r2SCAN meta-GGA gives Ag2ZnO2 (P21/c) a κ_lat along the a axis at room temperature from the phonon Boltzmann equation in r2SCAN of 1.71 W/(m K), a lattice thermal cond. κ_latt ∥ b (T = 300 K, r2SCAN, Boltzmann eq.) of 2.15 W/(m K), a lattice thermal conductivity along [001] at room temperature obtained by solving the BTE with r2SCAN force constants of 2.48 W/(m K), a mean free path above which phonons carry half of the heat at room temperature (Boltzmann transport, r²SCAN) of 13.0 nm, a mean κ_lat at room temperature with no phonon–isotope scattering (r2SCAN phonon BTE) of 2.25 W/(m K) and a Γ_4ph/Γ_total of heat-carrying phonons at room temperature (r2SCAN, BTE) of 14.0 %.

r2SCAN meta-GGA gives monoclinic FeRuP8 (iron ruthenium phosphide) (C2) an enthalpy of formation of -0.40 eV/atom.

HSE06 hybrid DFT predicts that orthorhombic CuPt3O4 (copper platinum oxide) (Pmna) has a calculated VBM–CBM gap of 1.64 eV.

a learned potential, on a structure that the potential relaxed and DFT didn't gives rhombohedral MgTe3 (magnesium telluride) (R-3m) a MLIP-relaxed volume (no DFT relaxation) of 28.68 Å³ per atom, a MLFF formation energy E_form of the MLFF-optimised structure without DFT re-optimisation of -0.211 eV/atom and a ΔE_MLIP vs. competing phases (MLIP-relaxed, not DFT-relaxed) of 355 meV atom⁻¹.

r2SCAN meta-GGA gives cubic K3BaMg8Ga3F24 (Pm-3m) a magnetic moment of 0.00 Bohr magnetons per atom.

DD-r²SCANH with spin-orbit coupling gives rhombohedral PtSiS (R3m) a DD-r²SCANH direct–fundamental gap difference E_g,dir − E_g of 0.56 eV.

r2SCAN meta-GGA gives the (110) surface of Mg2Ti3O8 (P4332) a surface formation energy of 0.94 J/m^2.

r2SCAN meta-GGA predicts that a stannite-type Cu2CdSiTe4(001) slab has an IP of 4.79 eV.

HSE06 hybrid DFT predicts that tetragonal Na2Si2O5 (I41) has a calculated VBM–CBM gap of 6.14 eV.

r2SCAN meta-GGA predicts that monoclinic Mn3CoB4 (manganese cobalt boride) (Pm) has a largest atom-resolved magnetic moment of 2.28 μB, a net magnetization of 1.20 T, a magnitude of the spin polarization at the Fermi level of 31 % and a FM stabilisation energy against the most favourable competing order of 52 meV per magnetic atom.

r²SCAN+U gives FePt2SbO8 (Imm2) an enthalpy of formation of -1.21 eV/atom.

r²SCAN+U gives AlCrV2O8 (P-1) an E_hull (compound itself excluded from the hull) of 23 meV atom⁻¹.

r²SCAN+U predicts that tetragonal LiMg2Ni4AlO8 (I4/mmm) has a bulk modulus K of 188 GPa.

r²SCAN+D4 predicts that ScBr2Cl (C2/m) has a magnetic moment of 0.00 Bohr magnetons per atom.

r²SCAN+rVV10 gives cubic Mn3VS4 (manganese vanadium sulfide) (Pm-3m) a bulk modulus K of 89 GPa.

DFT (PBEsol) gives tetragonal Mg4In3H2 (magnesium indium hydride) (I4/mmm) a bulk modulus K of 48 GPa.